With r2SCAN+U, we obtain for Cu[B(OH)4]Cl (space group P4/n) a largest spin moment within a sphere of 0.77 μB.
With r2SCAN+U, we obtain for ludwigite-type Ni2GaO5B an electrons per atom (filled shells, Ni 3d) of 8.2, a band centre from the valence band top (filled shells, Ni 3d) of -2.72 eV, an electrons per atom (filled shells, Ga 4s) of 0.5, a band centre from the valence band top (filled shells, Ga 4s) of -6.43 eV, an electrons per atom (filled shells, Ga 4p) of 0.7 and a band centre from the valence band top (filled shells, Ga 4p) of -4.77 eV.
With r2SCAN, we obtain for ordered Mg0.5Zn1.5Hf (space group P4/mmm, tetragonal) a calculated band gap of 0.00 eV.
Calculations on barium magnesium molybdenum fluoride (BaMgMoF7) (space group P21/c, monoclinic) with HSE06 yield a sizes of the largest moments within atomic spheres (Mo) of 1.71 μB.
With r2SCAN+rVV10, we obtain for SnAgAsSe3 (space group P21/m, monoclinic) a mean Bader charge (Ag) of 0.26 e, a mean Bader charge (Sn) of 0.92 e, a mean Bader charge (As) of 0.58 e and a mean Bader charge (Se) of -0.59 e.
Calculations on C7H10O6 (space group P21, monoclinic) with r2SCAN+rVV10 yield a hole mass (along b) of 27 m_e.
Calculations on calcium copper germanide (Ca3Cu2Ge4) (space group C2/m, monoclinic) with r2SCAN yield a mean Bader charge (Ca) of 1.37 e, a mean Bader charge (Cu) of -0.28 e and a mean Bader charge (Ge) of -0.88 e.
With r2SCAN+U, we obtain for NpFr2O2Br4 (space group P21/c, monoclinic) a field gradient Vzz (Fr) of 3.32 ×10²¹ V/m², a field gradient's asymmetry (Fr) of 0.49, a field gradient Vzz (O) of 1.95 ×10²¹ V/m², a field gradient's asymmetry (O) of 0.25, a quadrupole coupling size (O) of 1.21 MHz and a highest NQR line (O) of 0.357 MHz.
With r2SCAN+rVV10, we obtain for barium palladium chloride (BaPdCl4) (space group Pbcn, orthorhombic) an electrons per atom (filled shells, Ba 5p) of 6.0, a band centre from the valence band top (filled shells, Ba 5p) of -11.72 eV, an electrons per atom (filled shells, Pd 4d) of 8.8, a band centre from the valence band top (filled shells, Pd 4d) of -1.74 eV, an electrons per atom (filled shells, Cl 3p) of 5.6 and a band centre from the valence band top (filled shells, Cl 3p) of -2.70 eV.
With r2SCAN, we obtain for lanthanum nickel boride (La4NiB14) (space group P4/mnc, tetragonal) an electrons per atom (filled shells, La 5d) of 2.0, a band centre from the Fermi level (filled shells, La 5d) of -3.52 eV, an electrons per atom (filled shells, La 4f) of 0.2, a band centre from the Fermi level (filled shells, La 4f) of -2.47 eV, an electrons per atom (filled shells, Ni 3d) of 8.7 and a band centre from the Fermi level (filled shells, Ni 3d) of -2.58 eV.
Calculations on K2YbCuCl6 (space group Fm-3m) with HSE06 yield a calculated least direct gap of 1.30 eV.
With r2SCAN, we obtain for zinc manganese selenide (Zn4MnSe5) (space group R3m, rhombohedral) an electrons per atom (filled shells, Zn 3d) of 10, a band centre from the valence band top (filled shells, Zn 3d) of -6.47 eV, an electrons per atom (filled shells, Mn 3d) of 5.3, a band centre from the valence band top (filled shells, Mn 3d) of -2.46 eV, an electrons per atom (filled shells, Se 4p) of 5.2 and a band centre from the valence band top (filled shells, Se 4p) of -2.54 eV.
Calculations on palladium lead arsenide (Pd3Pb2As) (space group Cmc21, orthorhombic) with r2SCAN yield a mean Bader basin volume (Pd) of 18.5 Å³, a mean Bader basin volume (Pb) of 23.7 Å³ and a mean Bader basin volume (As) of 17.9 Å³.
With r2SCAN, we obtain for Ir2Ca2Ge2C (space group C2/m, monoclinic) a field gradient Vzz (Ca) of 0.97 ×10²¹ V/m², a field gradient's asymmetry (Ca) of 0.24, a quadrupole coupling size (Ca) of 0.957 MHz, a highest NQR line (Ca) of 0.204 MHz, a field gradient Vzz (Ge) of 9.94 ×10²¹ V/m² and a field gradient's asymmetry (Ge) of 0.01.
Calculations on Ti2Te3S (space group Pm) with r2SCAN+rVV10 (remark: metallic, and in good metals electrons carry most of the heat) yield a bulk over shear modulus of 1.51, a longitudinal sound speed of 3.16 km/s, a transverse sound speed of 1.87 km/s, a mean sound speed of 2.07 km/s, a Debye temperature of 209 K and a minimum lattice thermal conductivity of 0.44 W/(m K).
With r2SCAN, we obtain for intermetallic SrCo2Ga5 (space group Immm, orthorhombic) (remark: metallic, and in good metals electrons carry most of the heat) a bulk over shear modulus of 1.50, a longitudinal sound speed of 4.28 km/s, a transverse sound speed of 2.54 km/s, a mean sound speed of 2.82 km/s, a Debye temperature of 324 K and a minimum lattice thermal conductivity of 0.78 W/(m K).
With r2SCAN, we obtain for intermetallic Mg3Zr (space group P4/nmm, tetragonal) a permittivity at 633 nm (ε1) of -24 and a permittivity at 633 nm (ε2) of 21.
With r2SCAN+rVV10, we obtain for CuFr4Sb2Cl12 (space group C2/m, monoclinic) a formation energy of -1.64 eV per atom.
With r2SCAN+rVV10, we obtain for Ca3SbTe (space group Cmce, orthorhombic) a volume of 31.7 Å³ per atom.
With r2SCAN, we obtain for intermetallic Ta5Mo2 (space group C2/m, monoclinic) a states at the Fermi level per eV per atom of its element (Ta 5d) of 0.82 and a states at the Fermi level per eV per atom of its element (Mo 4d) of 0.50.
Calculations on Mg2FeRhAs2 (space group Ibam) with r2SCAN yield a nearest neighbours (Fe–As) of 2.46 Å, a nearest neighbours (Rh–As) of 2.59 Å and a nearest neighbours (Mg–As) of 2.69 Å.
With HSE06, we obtain for potassium zinc gallium bromide (KZnGaBr4) (space group P21/m, monoclinic) a calculated band gap of 4.33 eV.
Calculations on Zn2Co6CN (space group P4/mmm, tetragonal) with r2SCAN yield a net magnetic moment of 0.65 μB per atom.
Calculations on VMgSi2O6 (space group C2/c, monoclinic) with r2SCAN+U yield a nearest neighbours (Si–O) of 1.59 Å, a nearest neighbours (Mg–O) of 2.02 Å and a nearest neighbours (V–O) of 2.13 Å.